Calculated properties

GGA-PBEsol gives CdRh2Ba (R-3m, #166) a formation energy of -0.13 eV per atom. GGA-PBEsol predicts that GeTe2 (Pbcn, #60) has a formation energy of 0.04 eV per atom.